Simulation summary

SO3 (P-421c), at 2 GPa by rev-vdW-DF2 -> electron band mass 0.76 m_0
Cu3Cd2AsO6 (C2/m) by DFT-PBEsol (remark: doubtful: the gap is so narrow that the bands may be crossed or inverted) -> calculated E_gap 0.11 eV
Cd2BeS2Se (Imm2) by DFT-r2SCAN -> hole eff. mass (directional harmonic avg.) 0.381 m_0
VCr2CoRh4 (I4/mmm) by PBEsol+DMFT -> calculated E_gap 0.00 eV
KMg4As3 (R-3m), on the lattice of KMg4Sb3 by WC -> calculated lowest direct bandgap 0.247 eV
CuInSnTeSe3 (P1), uniaxial [010] strain of +1.2% by PET-OMat-S (machine-learned potential) -> atomic volume 29.2 Å³ per atom
cubic KMnCl3 by SCAN -> net magnetization 0.00 Bohr magnetons per atom
CeLaCd3Pb3 (P-4m2), -2.4% biaxial strain in the (100) plane by DFT-r2SCAN -> c 9.340 Å, ρ 9.696 g/cm³, average nearest-neighbor distance 3.271 Å, minimum first-shell distance around Pb 3.263 Å, distance from Pb to its farthest first-shell neighbor 3.433 Å, lattice strain Δd/d_0 of the (100) planes 2.427 %
Cu2CdSiSe4 (I-42m) by vdW-DF2 -> power reflection coefficient at 589 nm 27.94 %, index of refraction n for 589 nm light 2.937, extinction coefficient k at 589 nm 0.896, index of refraction n for 193 nm light 1.786, extinction coefficient k at 193 nm 1.982
CuIn3Sb2Te2 (P-4m2) by WC (remark: doubtful: it includes the strain energy of another functional's geometry) -> formation energy -0.10 eV atom⁻¹
CdZnHfSe4 (I-4) by DFT-PBEsol -> electron band mass 0.53 m_0
SeO2 (Pmc21), +1% (010) biaxial strain by DFT (LDA) -> hole eff. mass (directional harmonic avg.) 2.047 m_0, energy relative to the unstrained structure 0.479 meV per atom, average in-plane stress (σ_xx + σ_yy)/2 (tensile > 0) 0.747 GPa
Cr2TiW2N5 (P3m1), (0001) biaxial strain, ε_∥ = +2%, ε_⊥ = 0 by DFT-r2SCAN -> calculated E_gap 0.00 eV
MgLa3O (Pm-3m), at 1 GPa by DFT-PBEsol -> density of states within about 0.2 eV of the Fermi energy 0.758 states/eV per atom
K4NiPdS4 (C2/m) by DFT-HSE06 -> atomic volume 23.7 Å³ per atom
trigonal Ge4Sb2Te7 by r2SCAN+rVV10 -> calculated lowest direct bandgap 0.343 eV